We ran HISS on the (110) surface of FeCoNi3 in I4mm (6.9 Å film) (remark: doubtful: the cells may be in different spin or electronic states, so their differences needn't come from the stated change) and found that its D(E) averaged from about 0.2 eV below to about 0.2 eV above EF is 0.199 states/eV per atom, its spin polarization near EF is -1.58 % and its largest local spin magnetic moment μ_spin is 3.401 Bohr magnetons.

When the (001) surface plane of TiCuB (titanium copper boride) in Cmcm, #63 (7.5 Å film) is calculated with hybrid DFT (HSE06), the D(E) averaged from about 0.2 eV below to about 0.2 eV above EF is 0.401 states/eV per atom.

We ran AM05 on an intermetallic CoPd2(001) slab in Immm, #71 (12.1 Å film) and found that its D(E) averaged from about 0.2 eV below to about 0.2 eV above EF is 1.207 states/eV per atom, its spin polarization near EF is -78.98 % and its largest local spin magnetic moment μ_spin is 2.071 Bohr magnetons.

We ran rMS-RPBEl on B2 GdAl in Pm-3m and found that its D(E) averaged from about 0.2 eV below to about 0.2 eV above EF is 0.364 states/eV per atom, its average vF is 4.947 10⁵ m/s, its spin polarization near EF is -2.58 % and its largest local spin magnetic moment μ_spin is 6.909 Bohr magnetons.

When the (001) surface plane of Sc3PdGe3 (scandium palladium germanide) in C2/m, #12 (12.3 Å film) is calculated with DFT (PBEsol), the D(E) averaged from about 0.2 eV below to about 0.2 eV above EF is 0.856 states/eV per atom.

We ran DFT (LDA) on an intermetallic NiAgCu2(11-20) slab in R-3m, #166 (6.6 Å film) and found that its D(E) averaged from about 0.2 eV below to about 0.2 eV above EF is 0.705 states/eV per atom.

We ran hybrid DFT (HSE06) on the (110) surface of BaIn3Bi2 in C2/m (10.6 Å film) and found that its D(E) averaged from about 0.2 eV below to about 0.2 eV above EF is 0.326 states/eV per atom.

We ran GAM on the (001) surface of Fe2Al in I41/amd (16.7 Å film) and found that its D(E) averaged from about 0.2 eV below to about 0.2 eV above EF is 0.696 states/eV per atom, its spin polarization near EF is -42.05 % and its largest local spin magnetic moment μ_spin is 2.655 Bohr magnetons.

We ran SG4 on the (110) surface of TaW2Mo in P4mm (9.0 Å film) and found that its D(E) averaged from about 0.2 eV below to about 0.2 eV above EF is 0.701 states/eV per atom.

We ran r2SCAN+rVV10 on intermetallic Sc2FePt in P4/mmm, #123 and found that its D(E) averaged from about 0.2 eV below to about 0.2 eV above EF is 0.203 states/eV per atom.

We ran DFT (PBEsol) on intermetallic TiW2 in I4/mmm, #139 and found that its D(E) averaged from about 0.2 eV below to about 0.2 eV above EF is 0.944 states/eV per atom and its average vF is 4.453 10⁵ m/s.

When a thin (110)-oriented layer of intermetallic Ag3Al7 (about 12 Å thick ({551} on the underlying cubic axes), with In for the outermost Al) is calculated with DFT (r2SCAN), the D(E) averaged from about 0.2 eV below to about 0.2 eV above EF is 0.361 states/eV per atom.